Simulation summary

low-density a-InGaZnO4 model with ρ = 4.75 g·cm⁻³, Zn atom (bonded to 4 O; to 3 O without the defect; 2.45 Å from the defect) at interstitial H (charge -1; as a hydroxyl; nearest metals Zn at 2.4 Å, In at 2.7 Å, Ga at 3.0 Å, Zn at 3.4 Å and Zn at 4.0 Å); r2SCAN meta-GGA (remark: not checked against measurements; a learned potential made the glass; metals trap two of the electrons, and in HSE06 such forms are almost never as stable as charge +1; includes a lasting rearrangement of the glass; without the cell's charged background, about 0.2 eV higher per unit of positive charge; with the core hole its sign may differ); Zn 1s XPS binding energy shift (initial-state approximation) referenced to the mean of all Zn sites in the defect-free film 0.29 eV; Zn 1s binding energy shift without final-state effects, relative to the same atom in the absence of the defect -0.24 eV